{"compound": "SrCu4As2", "space_group": "R-3m", "method": "DFT-PBEsol", "ρ [g/cm³]": 7.12, "decomposition energy (negative if stable) [meV/atom]": 39, "density of states at the Fermi level [per eV per atom]": 0.26}